With ωB97X-D3(BJ), we obtain for the product complex of the gas-phase protolysis Nb((CH3)3CN)(N(CH3)2)3 + HI → Nb((CH3)3CN)(N(CH3)2)2I + HN(CH3)2 (singlet) a Nb-N distance (bond that the reaction breaks) of 2.40 Å, a Nb-N Mayer bond order (bond that the reaction breaks) of 0.35, a H-I distance (bond that the reaction breaks) of 2.80 Å, a H-I Mayer bond order (bond that the reaction breaks) of 0.03, a Nb-I distance (bond that the reaction forms) of 2.82 Å and a Nb-I Mayer bond order (bond that the reaction forms) of 0.86.

With ωB97X-D3(BJ), we obtain for the gas-phase ligand exchange Nb((CH3)3CN)(N(CH3)2)3 + Zn(C2H5)2 → Nb((CH3)3CN)(N(CH3)2)2(C2H5) + Zn(N(CH3)2)(C2H5) a Nb-N distance (reacting bond in the first reactant) of 2.00 Å, a Nb-N Mayer bond order (reacting bond in the first reactant) of 0.85, a Hirshfeld charge on the Nb in the first reactant of 0.78 e, a Zn-C distance (reacting bond in the second reactant) of 1.96 Å, a Zn-C Mayer bond order (reacting bond in the second reactant) of 0.97 and a Hirshfeld charge on the Zn in the second reactant of 0.48 e.

With ωB97X-D3(BJ), we obtain for the product complex of the gas-phase protolysis Nb((CH3)3CN)(N(CH3)2)3 + (CH3)2NNH2 → Nb(CH3N(CH3)NH)((CH3)3CN)(N(CH3)2)2 + HN(CH3)2 (spin singlet) a Nb-N distance (bond that the reaction breaks) of 2.37 Å, a Nb-N Mayer bond order (bond that the reaction breaks) of 0.36, a H-N distance (bond that the reaction breaks) of 2.31 Å, a H-N Mayer bond order (bond that the reaction breaks) of 0.00, a Nb-N distance (bond that the reaction forms) of 2.11 Å and a Nb-N Mayer bond order (bond that the reaction forms) of 0.81.